| Formula | Symmetry | Method | Result |
|---|---|---|---|
| Lu$_2$RuRh | Fm$\bar{3}$m | r2SCAN | Lu 5d partial density of states at the Fermi level per eV per Lu atom 0.33; Lu 4f partial density of states at the Fermi level per eV per Lu atom 0.004; Ru 4d partial density of states at the Fermi level per eV per Ru atom 0.44; Rh 4d partial density of states at the Fermi level per eV per Rh atom 0.25 |
| YMgNi$_{10}$ | Pmmm | r2SCAN | Y 4d partial density of states at the Fermi level per eV per Y atom 0.25; Ni 3d partial density of states at the Fermi level per eV per Ni atom 0.79 |
| Ti$_4$Ta$_2$Sn$_3$C$_3$ | C2/c | r2SCAN | Ti 3d partial density of states at the Fermi level per eV per Ti atom 0.86; Ta 5d partial density of states at the Fermi level per eV per Ta atom 0.66; Sn 5s partial density of states at the Fermi level per eV per Sn atom 0.034; Sn 5p partial density of states at the Fermi level per eV per Sn atom 0.20; C 2p partial density of states at the Fermi level per eV per C atom 0.063 |
| VNi5Zn4 | P4/mmm | r2SCAN | V 3d partial density of states at the Fermi level per eV per V atom 1.43; Ni 3d partial density of states at the Fermi level per eV per Ni atom 0.46; Zn 3d partial density of states at the Fermi level per eV per Zn atom 0.011 |
| Ag$_2$Cr$_2$RhS$_6$ | C2/m | r2SCAN | Ag 4d partial density of states at the Fermi level per eV per Ag atom 0.013; Cr 3d partial density of states at the Fermi level per eV per Cr atom 0.19; Rh 4d partial density of states at the Fermi level per eV per Rh atom 0.083; S 3p partial density of states at the Fermi level per eV per S atom 0.15 |
| Au4In2Bi | C2/c | r2SCAN | Au 5d partial density of states at the Fermi level per eV per Au atom 0.086; In 5s partial density of states at the Fermi level per eV per In atom 0.12; In 5p partial density of states at the Fermi level per eV per In atom 0.34; Bi 6s partial density of states at the Fermi level per eV per Bi atom 0.025; Bi 6p partial density of states at the Fermi level per eV per Bi atom 0.72 |
| Hf$_2$Ni$_4$ZnIn | P$\bar{3}$m1 | r2SCAN | Hf 5d partial density of states at the Fermi level per eV per Hf atom 0.86; Ni 3d partial density of states at the Fermi level per eV per Ni atom 0.46; Zn 3d partial density of states at the Fermi level per eV per Zn atom 0.016; In 5s partial density of states at the Fermi level per eV per In atom 0.036; In 5p partial density of states at the Fermi level per eV per In atom 0.67 |
| LaY$_2$Pt$_4$ | Immm | r2SCAN | La 5d partial density of states at the Fermi level per eV per La atom 0.62; La 4f partial density of states at the Fermi level per eV per La atom 0.059; Y 4d partial density of states at the Fermi level per eV per Y atom 0.50; Pt 5d partial density of states at the Fermi level per eV per Pt atom 0.26 |
| TiFeGe | Pnma | r2SCAN | Ti 3d partial density of states at the Fermi level per eV per Ti atom 0.40; Fe 3d partial density of states at the Fermi level per eV per Fe atom 0.27; Ge 4s partial density of states at the Fermi level per eV per Ge atom 0.002; Ge 4p partial density of states at the Fermi level per eV per Ge atom 0.050 |
| ScMg$_5$In$_2$ | Amm2 | r2SCAN | Sc 3d partial density of states at the Fermi level per eV per Sc atom 1.14; In 5s partial density of states at the Fermi level per eV per In atom 0.036; In 5p partial density of states at the Fermi level per eV per In atom 0.38 |
| Co$_2$Zn$_3$Si | Fd$\bar{3}$m | r2SCAN | Co 3d partial density of states at the Fermi level per eV per Co atom 0.45; Zn 3d partial density of states at the Fermi level per eV per Zn atom 0.007; Si 3p partial density of states at the Fermi level per eV per Si atom 0.17 |
| Sc$_6$Ga$_2$Al | P$\bar{6}$2m | r2SCAN | Sc 3d partial density of states at the Fermi level per eV per Sc atom 0.64; Ga 4s partial density of states at the Fermi level per eV per Ga atom 0.009; Ga 4p partial density of states at the Fermi level per eV per Ga atom 0.14; Al 3p partial density of states at the Fermi level per eV per Al atom 0.17 |
| Sc3IrPd2Sn3 | P-62m | r2SCAN | Sc 3d partial density of states at the Fermi level per eV per Sc atom 0.53; Ir 5d partial density of states at the Fermi level per eV per Ir atom 0.18; Pd 4d partial density of states at the Fermi level per eV per Pd atom 0.095; Sn 5s partial density of states at the Fermi level per eV per Sn atom 0.007; Sn 5p partial density of states at the Fermi level per eV per Sn atom 0.19 |
| Sc$_2$Fe | C2/m | r2SCAN | Sc 3d partial density of states at the Fermi level per eV per Sc atom 0.70; Fe 3d partial density of states at the Fermi level per eV per Fe atom 0.45 |
| AgPdO$_2$ | Pmmm | r2SCAN | Ag 4d partial density of states at the Fermi level per eV per Ag atom 0.39; Pd 4d partial density of states at the Fermi level per eV per Pd atom 0.37; O 2p partial density of states at the Fermi level per eV per O atom 0.33 |
| SrCaPtAg | Amm2 | r2SCAN | Sr 4d partial density of states at the Fermi level per eV per Sr atom 0.42; Ca 3d partial density of states at the Fermi level per eV per Ca atom 0.25; Pt 5d partial density of states at the Fermi level per eV per Pt atom 0.13; Ag 4d partial density of states at the Fermi level per eV per Ag atom 0.019 |
| SrCo$_2$Ga | P6$_3$/mmc | r2SCAN | Sr 4d partial density of states at the Fermi level per eV per Sr atom 0.13; Co 3d partial density of states at the Fermi level per eV per Co atom 0.37; Ga 4s partial density of states at the Fermi level per eV per Ga atom 0.023; Ga 4p partial density of states at the Fermi level per eV per Ga atom 0.36 |
| Y6C2NTe3 | C2/m | r2SCAN | Y 4d partial density of states at the Fermi level per eV per Y atom 0.45; C 2p partial density of states at the Fermi level per eV per C atom 0.047; N 2p partial density of states at the Fermi level per eV per N atom 0.031; Te 5s partial density of states at the Fermi level per eV per Te atom 0.001; Te 5p partial density of states at the Fermi level per eV per Te atom 0.059 |
| Ag$_7$In$_4$Ga | C2/m | r2SCAN | Ag 4d partial density of states at the Fermi level per eV per Ag atom 0.040; In 5s partial density of states at the Fermi level per eV per In atom 0.099; In 5p partial density of states at the Fermi level per eV per In atom 0.32; Ga 4s partial density of states at the Fermi level per eV per Ga atom 0.10; Ga 4p partial density of states at the Fermi level per eV per Ga atom 0.32 |
| Pd$_2$Ag$_5$Au$_4$ | P2/m | r2SCAN | Pd 4d partial density of states at the Fermi level per eV per Pd atom 0.40; Ag 4d partial density of states at the Fermi level per eV per Ag atom 0.036; Au 5d partial density of states at the Fermi level per eV per Au atom 0.095 |
| Pd$_2$OF$_3$ | Pm | r2SCAN | Pd 4d partial density of states at the Fermi level per eV per Pd atom 0.16; O 2p partial density of states at the Fermi level per eV per O atom 0.17; F 2p partial density of states at the Fermi level per eV per F atom 0.026 |
| CrPd$_6$Al | Cmmm | r2SCAN | Cr 3d partial density of states at the Fermi level per eV per Cr atom 1.49; Pd 4d partial density of states at the Fermi level per eV per Pd atom 0.55; Al 3p partial density of states at the Fermi level per eV per Al atom 0.18 |
| TaNbGaC | P63mc | r2SCAN | Ta 5d partial density of states at the Fermi level per eV per Ta atom 0.61; Nb 4d partial density of states at the Fermi level per eV per Nb atom 0.74; Ga 4s partial density of states at the Fermi level per eV per Ga atom 0.004; Ga 4p partial density of states at the Fermi level per eV per Ga atom 0.13; C 2p partial density of states at the Fermi level per eV per C atom 0.063 |
| BaCu9Si4 | I4/mcm | r2SCAN | Ba 5d partial density of states at the Fermi level per eV per Ba atom 0.31; Cu 3d partial density of states at the Fermi level per eV per Cu atom 0.054; Si 3p partial density of states at the Fermi level per eV per Si atom 0.20 |